Simulation summary

Q: What does RPBE//r²SCAN+rVV10 give for the reaction C2H5* → C2H5(g) (desorption of a radical) at a surface As atom on β2 phase of the otherwise clean InAs(001)-(2×4) surface (a neighbouring As bears nothing, the dimer is a top one, 2.96 nm² cell) (remark: not checked against measurements)?
A: The desorption energy is 1.08 eV.